{"formula": "L10 titanium monoaluminide", "experimental value": "TiAl (γ, P4/mmm): Poisson's ratio 0.238", "xc": "PBEsol", "elastic constant C13 [GPa]": 91.16, "elastic constant C33 [GPa]": 175.8, "elastic constant C44 [GPa]": 120.0, "Poisson's ratio (Hill average)": 0.254, "longitudinal speed of sound in a polycrystal [km/s]": 7.389, "transverse speed of sound in a polycrystal [km/s]": 4.244}
{"formula": "KCd2InS4", "sg": "I-42m", "xc": "PBEsol", "elastic constant C13 [GPa]": 40.57, "elastic constant C33 [GPa]": 31.04, "elastic constant C44 [GPa]": 15.04, "Poisson's ratio (Hill average)": 0.394, "longitudinal speed of sound in a polycrystal [km/s]": 3.397, "transverse speed of sound in a polycrystal [km/s]": 1.420}
{"formula": "V3Re2Al", "sg": "P4/mmm", "xc": "PBEsol", "elastic constant C13 [GPa]": 171.6, "elastic constant C33 [GPa]": 277.6, "elastic constant C44 [GPa]": 124.5, "largest spin moment on one atom [μB]": 0.509, "Poisson's ratio (Hill average)": 0.287, "longitudinal speed of sound in a polycrystal [km/s]": 5.826}
{"formula": "NbPd", "sg": "P4/nmm", "xc": "HSE06", "elastic constant C13 [GPa]": 154.2, "elastic constant C33 [GPa]": 283.2, "elastic constant C44 [GPa]": 103.3, "Poisson's ratio (Hill average)": 0.411}